{"formula": "MnTiN2", "sg": "P4/mmm", "case": "partner: MgO(001), face: (0 0 1)", "xc": "a learned potential, on a structure that it relaxed and DFT didn't", "Wad on MgO(001) (MLIP energies and relaxed geometry, no DFT relaxation) [J/m^2]": 2.10, "Wad/W_coh with MgO(001) (MLIP energies and geometry, not DFT-relaxed)": 0.89}